Computed values

Calculations on an O atom (bonded to 2 In and 2 Ga; 2.98 Å from the defect) at interstitial H (charge +1; as a hydroxyl; nearest metals Ga at 2.5 Å, Zn at 2.6 Å, In at 2.8 Å, In at 2.8 Å and In at 3.0 Å) in amorphous 2:2:1 indium-gallium-zinc oxide with r2SCAN (remark: not checked against measurements; a learned potential made the glass; without the cell's charged background, about 0.2 eV higher per unit of positive charge; with the core hole its sign may differ) yield an initial-state chemical shift of the O 1s binding energy from its mean in the defect-free film of 0.18 eV and a ΔE_B(O 1s, initial state) with respect to the same site in the defect-free cell of 0.27 eV. Calculations on the intrinsic I_1 fault on the (0001) plane in titanium (space group P6_3/mmc) (under 2% compressive biaxial strain in the plane) with LDA on r²SCAN geometries (remark: not checked against measurements) yield a fault energy per unit area of 193 mJ/m². Calculations on the gas-phase dissociation Ir(MeCp)(C4H6)⁺ → Ir(MeCp) + 1,3-C4H6⁺ (ligand: butadiene) with ωB97M-V//ωB97X-D3(BJ) (remark: not checked against measurements) yield a dissociation energy at 0 K of 6.75 eV. Calculations on an Y-for-Hf substitution in baddeleyite-type hafnium dioxide (charge 0, spin 1/2, about C1 symmetry, nucleus: Y with 7 O at 2.16 to 2.37 Å, part of the defect, 2.37 Å from the atom with the most spin) with DD-PBE0 on HSE06 geometries (remark: a lower, rearranged state exists; the isotropic part lacks core polarization) yield an isotropic part of the ⁸⁹Y hyperfine tensor of 2.72 MHz and a ⁸⁹Y uniaxial hyperfine constant (A∥ − a_iso)/2 of -0.14 MHz. With r²SCAN+rVV10, we obtain for an isolated Rh atom on suspended defect-free single-layer 2H-MoS2, strained 2% biaxially in tension (where it lands) an atoms-in-molecules (AIM) charge on Rh of 0.29 e, a Rh magnetic moment (Hirshfeld) of 0.69 μ_B, a net magnetic moment (spin) of 1 μ_B, a shortest Rh-S distance of 2.25 angstrom and a shortest Rh-Mo distance of 2.69 angstrom. With HSE06 + transition-state theory with r²SCAN prefactors, we obtain for oxygen vacancy (V_O) in a-InGaZnO4 (168-atom sample no. 5) (remark: a learned potential made the glass; not checked against measurements; corrected for the glass's own relaxation) a log₁₀(D / cm² s⁻¹) at 100 °C for E_F = E_CBM, including trapping at q = 0 of -17.5, a log₁₀(D / cm² s⁻¹) at 200 °C for E_F = E_CBM, including trapping at q = 0 of -14.1, a log₁₀(D / cm² s⁻¹) at 300 °C for E_F = E_CBM, including trapping at q = 0 of -11.9 and a log₁₀(D / cm² s⁻¹) at 400 °C for E_F = E_CBM, including trapping at q = 0 of -10.4. With HSE06 on r²SCAN+rVV10 geometries, we obtain for Si-doped m-HfO2 (P21/c), 6.25 cat% Si (clamped to the polar phase's (001) plane at -3% biaxial strain, in its own lowest orientation, one quasi-random Hf30Si2O64 cell) (remark: not checked against measurements) a computed E_g (counting any defect levels) of 5.44 eV. With transition-state theory on optB88-vdW//r²SCAN+rVV10, we obtain for the reaction O-H* + Ru(EtCp)2 → O-Ru(EtCp)* + EtCpH (Ru(EtCp)2 = bis(ethylcyclopentadienyl)ruthenium) at a full inhibitor layer of acetylacetone (enol) (bound by Hacac → C5H7O2* + H*; 0.7 per nm²) on amorphous SiO2 with 4.1 OH per 100 Å² of surface (1.45 nm² cell, gas at 10 Pa) (remark: not checked against measurements; one patch of a glass that a learned potential made; the slab has a lower form; with estimated vibrations) a k_B T² d ln k/dT for the reaction from the adsorbed state at 250 °C of 1.82 eV, a log10 k_fwd (k_fwd in s⁻¹, adsorbed reactant) at 250 °C of -6.5, a log10 of the back-reaction rate constant in s⁻¹ at 250 °C of 1.5, an Arrhenius desorption energy E_des of the gaseous product, T = 250 °C of 2.10 eV, a lg(k_des/s⁻¹) for gaseous product desorption, T = 250 °C of -2.4 and a log10 of forward reaction events per site per second at 250 °C, disregarding the reverse reaction of -8.7.